Calculations on MgHf<sub>2</sub>Ni<sub>4</sub>Al (P-3m1) (+0.5% biaxial strain parallel to (10-10)) with r²SCAN yield a density of states N(E) averaged over approximately E<sub>F</sub> ± 0.2 eV of 0.594 states/eV per atom, a strain-induced change in total energy of 0.439 meV per atom and an average in-plane stress (tensile positive) of 1.119 GPa.